DFT results

formula; space group; system; method; remark; net spin moment [μB per atom]
Rb2MnHgCl6; #148; (10-10) surface, t_film = 8.4 Å; r²SCAN+rVV10; not the ground state; 0.50
MnFeS3; #11; (110) surface, t_film = 11.2 Å; r2SCAN; -; 1.25
Mg3MnSn2Br18; #2; -; mBEEF; -; 0.12
Fe3PtNi2; #51; (100) surface, t_film = 7.3 Å; BEEF-vdW; -; 1.67
rock-salt NpSb; -; (001) surface, t_film = 15.3 Å; PBEsol+D3(BJ)-ATM; -; 1.97
Eu2NiCuAl4; #6; -; PBEsol; -; 1.75
IrCoGe2; #123; -; PBEsol; -; 0.13
Mn4Co3Ni; #139; -; PBEsol; -; 2.11